Computed values

According to B3LYP, Mo1 O10 Sn2 W1 (space group No. 6) (remark: doubtful: it includes the strain energy of another functional's geometry) has an E_mix (ref. SnWO5 and SnMoO5, both Pmc21) of 0.727 meV atom⁻¹.